DFT results

[r2SCAN] tetragonal AlPd₆W (No. 123): unscreened plasma energy of free electrons = 3.19 eV, least unscreened plasma energy over polarisations = 2.59 eV, lowest plasmon = 21.39 eV, sunlight absorbed by an opaque piece = 38 %, daylight through a 10 nm film = 10 %, width of hyperbolic range = 0.00 eV
[r2SCAN] orthorhombic Zn₆Au₆La (No. 71): unscreened plasma energy of free electrons = 4.87 eV, least unscreened plasma energy over polarisations = 4.26 eV, lowest plasmon = 11.46 eV, plasmonic quality −ε1/ε2 at 633 nm = 0.61, sunlight absorbed by an opaque piece = 27 %, daylight through a 10 nm film = 22 %
[r2SCAN] Nb3NiAl3Si2 (P-62m): unscreened plasma energy of free electrons = 1.79 eV, least unscreened plasma energy over polarisations = 1.59 eV, lowest plasmon = 19.28 eV, plasmonic quality −ε1/ε2 at 633 nm = 0.44, sunlight absorbed by an opaque piece = 43 %, daylight through a 10 nm film = 30 %
[r2SCAN] cubic Ga₁₆Pd₇Hf₆ (No. 225): unscreened plasma energy of free electrons = 2.64 eV, lowest plasmon = 15.59 eV, sunlight absorbed by an opaque piece = 42 %, daylight through a 10 nm film = 16 %, mean interband ε2 from 800 to 2500 nm = 34
[r2SCAN] monoclinic Pt₂NiY₃ (No. 11): unscreened plasma energy of free electrons = 3.22 eV, least unscreened plasma energy over polarisations = 2.65 eV, lowest plasmon = 12.01 eV, plasmonic quality −ε1/ε2 at 633 nm = 0.15, sunlight absorbed by an opaque piece = 42 %, daylight through a 10 nm film = 28 %
[r2SCAN] cubic RhFe₄Mo (No. 216): unscreened plasma energy of free electrons = 3.17 eV, lowest plasmon = 9.84 eV, plasmonic quality −ε1/ε2 at 633 nm = 0.07, sunlight absorbed by an opaque piece = 36 %, daylight through a 10 nm film = 13 %, mean interband ε2 from 800 to 2500 nm = 55
[r2SCAN] Ca2Au2GaAl3 (Cm): unscreened plasma energy of free electrons = 4.50 eV, least unscreened plasma energy over polarisations = 3.97 eV, lowest plasmon = 13.38 eV, sunlight absorbed by an opaque piece = 42 %, daylight through a 10 nm film = 22 %, width of hyperbolic range = 0.00 eV
[r2SCAN] orthorhombic RhMn₃Ti₄ (No. 47): unscreened plasma energy of free electrons = 4.34 eV, least unscreened plasma energy over polarisations = 4.03 eV, lowest plasmon = 10.09 eV, sunlight absorbed by an opaque piece = 42 %, daylight through a 10 nm film = 21 %, width of hyperbolic range = 0.00 eV
[r2SCAN] orthorhombic Au₃Lu (No. 59): unscreened plasma energy of free electrons = 5.42 eV, least unscreened plasma energy over polarisations = 4.81 eV, lowest plasmon = 12.73 eV, plasmonic quality −ε1/ε2 at 633 nm = 0.57, sunlight absorbed by an opaque piece = 35 %, daylight through a 10 nm film = 33 %
[r2SCAN] tetragonal SnRhNiTi (No. 119): unscreened plasma energy of free electrons = 1.57 eV, least unscreened plasma energy over polarisations = 1.18 eV, lowest plasmon = 16.89 eV, sunlight absorbed by an opaque piece = 46 %, daylight through a 10 nm film = 20 %, width of hyperbolic range = 0.00 eV
[r2SCAN] orthorhombic PtY₄S₃ (No. 65): unscreened plasma energy of free electrons = 3.02 eV, least unscreened plasma energy over polarisations = 2.82 eV, lowest plasmon = 13.00 eV, sunlight absorbed by an opaque piece = 53 %, daylight through a 10 nm film = 53 %, width of hyperbolic range = 0.00 eV
[r2SCAN] orthorhombic Sn₂IrNi (No. 51): unscreened plasma energy of free electrons = 5.59 eV, least unscreened plasma energy over polarisations = 4.85 eV, lowest plasmon = 15.76 eV, plasmonic quality −ε1/ε2 at 633 nm = 0.43, sunlight absorbed by an opaque piece = 38 %, daylight through a 10 nm film = 32 %
[r2SCAN] cubic Zn₇Rh (No. 225): unscreened plasma energy of free electrons = 6.62 eV, lowest plasmon = 13.44 eV, plasmonic quality −ε1/ε2 at 633 nm = 0.19, sunlight absorbed by an opaque piece = 33 %, daylight through a 10 nm film = 19 %, mean interband ε2 from 800 to 2500 nm = 29
[r2SCAN] tetragonal Pt₂Hf₂Sr (No. 139): unscreened plasma energy of free electrons = 3.36 eV, least unscreened plasma energy over polarisations = 3.00 eV, lowest plasmon = 13.03 eV, plasmonic quality −ε1/ε2 at 633 nm = 0.03, sunlight absorbed by an opaque piece = 50 %, daylight through a 10 nm film = 38 %
[r2SCAN] Yb2FeS4 (Fd-3m): unscreened plasma energy of free electrons = 0.27 eV, lowest plasmon = 18.01 eV, sunlight absorbed by an opaque piece = 77 %, daylight through a 10 nm film = 63 %, mean interband ε2 from 800 to 2500 nm = 4.8
[r2SCAN] monoclinic TaZr₂Y₃N₆ (No. 12): unscreened plasma energy of free electrons = 5.62 eV, least unscreened plasma energy over polarisations = 5.39 eV, lowest plasmon = 2.64 eV, width of clear window above plasmon = 0.02 eV, plasmonic quality −ε1/ε2 at 633 nm = 3.3, sunlight absorbed by an opaque piece = 28 %
[r2SCAN] monoclinic SnGaPtCa (No. 12): unscreened plasma energy of free electrons = 4.53 eV, least unscreened plasma energy over polarisations = 3.98 eV, lowest plasmon = 13.51 eV, sunlight absorbed by an opaque piece = 43 %, daylight through a 10 nm film = 27 %, width of hyperbolic range = 0.00 eV
[r2SCAN] orthorhombic Zn₂Au₃La (No. 63): unscreened plasma energy of free electrons = 3.76 eV, least unscreened plasma energy over polarisations = 3.46 eV, lowest plasmon = 9.90 eV, plasmonic quality −ε1/ε2 at 633 nm = 0.34, sunlight absorbed by an opaque piece = 36 %, daylight through a 10 nm film = 28 %
[r2SCAN] Ca2RhP (Amm2): unscreened plasma energy of free electrons = 2.14 eV, least unscreened plasma energy over polarisations = 1.49 eV, lowest plasmon = 12.84 eV, sunlight absorbed by an opaque piece = 58 %, daylight through a 10 nm film = 32 %, width of hyperbolic range = 0.00 eV
[r2SCAN] tetragonal Ag₂Sc₃La (No. 123): unscreened plasma energy of free electrons = 3.48 eV, least unscreened plasma energy over polarisations = 1.88 eV, lowest plasmon = 11.20 eV, plasmonic quality −ε1/ε2 at 633 nm = 0.33, sunlight absorbed by an opaque piece = 38 %, daylight through a 10 nm film = 30 %
[r2SCAN] tetragonal Ni₃Zr₂Sc (No. 123): unscreened plasma energy of free electrons = 5.24 eV, least unscreened plasma energy over polarisations = 4.37 eV, lowest plasmon = 13.78 eV, sunlight absorbed by an opaque piece = 42 %, daylight through a 10 nm film = 36 %, width of hyperbolic range = 0.00 eV
[r2SCAN] orthorhombic RuNiZrSc (No. 47): unscreened plasma energy of free electrons = 5.27 eV, lowest plasmon = 13.08 eV, sunlight absorbed by an opaque piece = 45 %, daylight through a 10 nm film = 28 %, width of hyperbolic range = 0.00 eV, mean interband ε2 from 800 to 2500 nm = 23
[r2SCAN] tetragonal Zn₂CuV (No. 123): unscreened plasma energy of free electrons = 5.24 eV, least unscreened plasma energy over polarisations = 4.12 eV, lowest plasmon = 15.17 eV, sunlight absorbed by an opaque piece = 41 %, daylight through a 10 nm film = 17 %, width of hyperbolic range = 0.00 eV
[r2SCAN] hexagonal V₂LiB₆ (No. 191): unscreened plasma energy of free electrons = 4.18 eV, least unscreened plasma energy over polarisations = 2.94 eV, plasmonic quality −ε1/ε2 at 633 nm = 0.30, sunlight absorbed by an opaque piece = 39 %, daylight through a 10 nm film = 23 %, width of hyperbolic range = 0.00 eV
[r2SCAN] Sc2TiZnO (P4/mmm): unscreened plasma energy of free electrons = 1.96 eV, least unscreened plasma energy over polarisations = 1.90 eV, lowest plasmon = 8.35 eV, sunlight absorbed by an opaque piece = 48 %, daylight through a 10 nm film = 25 %, width of hyperbolic range = 0.00 eV
[r2SCAN] monoclinic Pt₄Sr₃Si₂ (No. 12): unscreened plasma energy of free electrons = 3.21 eV, least unscreened plasma energy over polarisations = 1.19 eV, lowest plasmon = 13.32 eV, plasmonic quality −ε1/ε2 at 633 nm = 0.02, sunlight absorbed by an opaque piece = 47 %, daylight through a 10 nm film = 40 %
[r2SCAN] monoclinic Pt₂As (No. 12): unscreened plasma energy of free electrons = 5.41 eV, least unscreened plasma energy over polarisations = 3.64 eV, lowest plasmon = 15.69 eV, plasmonic quality −ε1/ε2 at 633 nm = 0.15, sunlight absorbed by an opaque piece = 37 %, daylight through a 10 nm film = 21 %
[r2SCAN] BaNiCuSi (P-3m1): unscreened plasma energy of free electrons = 4.43 eV, least unscreened plasma energy over polarisations = 1.57 eV, lowest plasmon = 11.15 eV, plasmonic quality −ε1/ε2 at 633 nm = 0.38, sunlight absorbed by an opaque piece = 45 %, daylight through a 10 nm film = 42 %
[r2SCAN] tetragonal Al₂VNb (No. 139): unscreened plasma energy of free electrons = 4.30 eV, least unscreened plasma energy over polarisations = 3.03 eV, lowest plasmon = 16.91 eV, plasmonic quality −ε1/ε2 at 633 nm = 0.24, sunlight absorbed by an opaque piece = 38 %, daylight through a 10 nm film = 27 %
[r2SCAN] tetragonal Ag₄Cu₅ (No. 139): unscreened plasma energy of free electrons = 8.73 eV, least unscreened plasma energy over polarisations = 8.43 eV, plasmonic quality −ε1/ε2 at 633 nm = 2.6, sunlight absorbed by an opaque piece = 15 %, daylight through a 10 nm film = 44 %, width of hyperbolic range = 0.00 eV
[r2SCAN] cubic Al₄ZrY (No. 216): unscreened plasma energy of free electrons = 2.78 eV, lowest plasmon = 15.43 eV, sunlight absorbed by an opaque piece = 42 %, daylight through a 10 nm film = 15 %, mean interband ε2 from 800 to 2500 nm = 32
[r2SCAN] tetragonal Al₃Zn₄AgSr₂ (No. 115): unscreened plasma energy of free electrons = 5.18 eV, least unscreened plasma energy over polarisations = 4.61 eV, lowest plasmon = 11.63 eV, plasmonic quality −ε1/ε2 at 633 nm = 0.53, sunlight absorbed by an opaque piece = 33 %, daylight through a 10 nm film = 27 %